Simulation summary

* NbCo4Al5 (P4/mmm), neutral Co-on-Al antisite (site 1 of 3), 40-atom cell: mBEEF DOS within ~0.4 eV of EF 0.410 states/eV per atom, spin polarisation in the vicinity of the Fermi level 30.90 %, net magnetic moment of the simulation cell (spin only) 9.287 μ_B, maximum atom-resolved spin moment 2.120 μ_B